When monoclinic Hf2ZrTiS2Se6 [Cm] is calculated with rev-vdW-DF2, the density of states within about 0.4 eV of the Fermi level is 0.184 states/eV per atom and the energy of mixing from HfZrSSe3 and HfTiSSe3 in the C2/m structure is 4.018 meV/atom.